compound & case & method & remark & result \\
\hline
gaseous HfCl2(OH) & name: dichloro(hydroxo)hafnium & ωB97X-D3(BJ) & - & distance from the hafnium centre to a ligand chlorine atom 2.347 Å; distance between the hafnium and oxygen atoms 1.899 Å; angle Cl-Hf-Cl 122 deg; chlorine–hafnium–oxygen angle 119 deg \\
transition state of the gas-phase reaction HfCpCl3 + Si(OH)(CH3)(OSiH3)2 → Hf(OSi(CH3)(OSiH3)2)CpCl2 + HCl & singlet path; second reactant: a molecular model of a silanol beside a methyl; surface modeled: a low-k organosilicate & ωB97X-D3(BJ) & - & breaking Hf–Cl bond length 2.88 Å; Hf–Cl Mayer BO (bond being broken) 0.40; breaking H–O bond length 1.43 Å; H–O Mayer BO (bond being broken) 0.17; r_Hf–O (forming bond) 2.04 Å; Mayer bond order (MBO) of the Hf–O bond being formed 0.74 \\
the reactant complex of the gas-phase reaction HfCpCl3 + Si(OH)3(Si(OH)3) → Hf(Si(OH)3)CpCl2 + SiCl(OH)3 & singlet; second reactant: a molecular model of an oxygen vacancy, which is an Si-Si bond; surface modeled: silica & ωB97X-D3(BJ) & - & hafnium–chlorine distance for the bond that the reaction cleaves 2.53 Å; Hf–Cl Mayer BO (bond cleaved in the reaction) 0.70; breaking Si–Si bond length 2.31 Å; Mayer bond order of the breaking Si–Si bond 0.89; separation of the hafnium and silicon atoms between which the reaction forms a bond 3.53 Å; Hf-Si Mayer bond order (bond formed by the reaction) 0.00 \\
gaseous HfCl2(OH)2 & - & PBE0-D3(BJ) & - & Hf-Cl bond length (central atom to ligand) 2.341 Å; Hf-O bond length (central atom to ligand) 1.886 Å; IAO charge on the central Hf 1.46 e; q_Bader(Hf), central atom 2.60 e \\
TS of HfCl4(g) + SiH3NHSiH3(g) → Hf(N(SiH3)2)Cl3(g) + HCl(g) & singlet path; second reactant: a molecular model of an imide bridge; surface modeled: silicon nitride & ωB97X-D3(BJ) & another of the model's groups binds in the highest saddle, which may lie too low & breaking Hf–Cl bond length 2.84 Å; Hf–Cl Mayer BO (bond being broken) 0.35; breaking H–N bond length 1.72 Å; H–N Mayer BO (bond being broken) 0.10; r_Hf–N (forming bond) 2.11 Å; Mayer bond order (MBO) of the Hf–N bond being formed 0.78 \\
gaseous HfCl3(OPh)⁻ & doublet, anion of: trichloro(phenoxo)hafnium & ωB97X-D3(BJ) & - & distance from the hafnium centre to a ligand chlorine atom 2.428 Å; distance between the hafnium and oxygen atoms 1.983 Å; minimum Cl-Hf-Cl angle 94 deg; largest Cl–Hf–Cl bond angle 146 deg; smallest ∠(Cl–Hf–O) 94 deg; largest angle subtended at Hf by Cl and O 146 deg \\
the gas-phase reaction HfCl4 + Si(OOH)(OSiH3)3 → Hf(OOSi(OSiH3)3)Cl3 + HCl & second reactant: a molecular model of a hydroperoxide; surface modeled: silica & ωB97X-D3(BJ) & - & d(Hf-Cl) for the reacting bond of reactant 1 2.31 Å; Mayer bond order (MBO) of the reactive Hf–Cl bond in the first reactant 1.17; Hirshfeld atomic charge on hafnium in reactant 1 0.66 e; length of the reacting H–O bond in the second reactant 0.97 Å; Mayer bond order of the reacting H-O bond in the second reactant 0.96 \\
gaseous HfCl3(OH) & name: trichloro(hydroxo)hafnium & ωB97X-D3(BJ) & - & distance from the hafnium centre to a ligand chlorine atom 2.334 Å; distance between the hafnium and oxygen atoms 1.886 Å; angle Cl-Hf-Cl 110 deg; chlorine–hafnium–oxygen angle 109 deg \\
gas-phase formation of HfHCl3 and SiH3SiH2Cl from HfCl4 and Si2H6 via ligand exchange & - & ωB97X-D3(BJ) & - & d(Hf-Cl) for the reacting bond of reactant 1 2.31 Å; Mayer bond order (MBO) of the reactive Hf–Cl bond in the first reactant 1.17; Hirshfeld atomic charge on hafnium in reactant 1 0.66 e; length of the reacting Si–H bond in the second reactant 1.49 Å; Mayer bond order of the reacting Si-H bond in the second reactant 0.95; Hirshfeld partial charge on Si at the reaction site of the second reactant 0.2 e \\
gaseous HfCl4(NMe3) & - & PBE0-D3(BJ) & - & Hf-Cl bond length (central atom to ligand) 2.343 Å; Hf-N bond length (central atom to ligand) 2.473 Å; IAO charge on the central Hf 1.23 e; q_Bader(Hf), central atom 2.47 e \\
gaseous HfCl(OH)⁻ & doublet, anion of: chloro(hydroxo)hafnium & ωB97X-D3(BJ) & - & distance between the hafnium and chlorine atoms 2.454 Å; distance between the hafnium and oxygen atoms 1.958 Å; chlorine–hafnium–oxygen angle 179 deg \\
gaseous HfCl3(SMe)⁺ & doublet, cation of: trichloro(methanethiolato)hafnium & ωB97X-D3(BJ) & - & distance from the hafnium centre to a ligand chlorine atom 2.286 Å; distance between the hafnium and sulfur atoms 2.595 Å; minimum Cl-Hf-Cl angle 115 deg; largest Cl–Hf–Cl bond angle 117 deg; smallest ∠(Cl–Hf–S) 100 deg; largest angle subtended at Hf by Cl and S 105 deg \\
the product complex of the gas-phase ligand exchange HfCl4 + Al(N(CH3)2)3 → Hf(N(CH3)2)Cl3 + Al(N(CH3)2)2Cl & singlet & ωB97X-D3(BJ) & - & hafnium–chlorine distance for the bond that the reaction cleaves 4.00 Å; Hf–Cl Mayer BO (bond cleaved in the reaction) 0.00; aluminum–nitrogen distance for the bond that the reaction cleaves 1.93 Å; Al–N Mayer BO (bond cleaved in the reaction) 0.62; separation of the hafnium and nitrogen atoms between which the reaction forms a bond 2.24 Å; Hf-N Mayer bond order (bond formed by the reaction) 0.65 \\
the reactant complex of the gas-phase reaction HfCl4 + Si(CH3)(OSiH3)3 → Hf(CH3)Cl3 + SiCl(OSiH3)3 & singlet; second reactant: a molecular model of a methyl; surface modeled: a low-k organosilicate & ωB97X-D3(BJ) & - & hafnium–chlorine distance for the bond that the reaction cleaves 2.34 Å; Hf–Cl Mayer BO (bond cleaved in the reaction) 1.05; silicon–carbon distance for the bond that the reaction cleaves 1.83 Å; Si–C Mayer BO (bond cleaved in the reaction) 1.27; separation of the hafnium and carbon atoms between which the reaction forms a bond 4.15 Å; Hf-C Mayer bond order (bond formed by the reaction) 0.00 \\
reactant complex of the gas-phase reaction HfCpCl3 + Si(NH2)(OSiH3)3 → Hf(NH2)CpCl2 + SiCl(OSiH3)3 & singlet; second reactant: a molecular model of an amino group on oxide; surface modeled: silicon oxynitride & ωB97X-D3(BJ) & - & hafnium–chlorine distance for the bond that the reaction cleaves 2.48 Å; Hf–Cl Mayer BO (bond cleaved in the reaction) 0.92; silicon–nitrogen distance for the bond that the reaction cleaves 1.75 Å; Si–N Mayer BO (bond cleaved in the reaction) 1.06; separation of the hafnium and nitrogen atoms between which the reaction forms a bond 2.39 Å; Hf-N Mayer bond order (bond formed by the reaction) 0.51 \\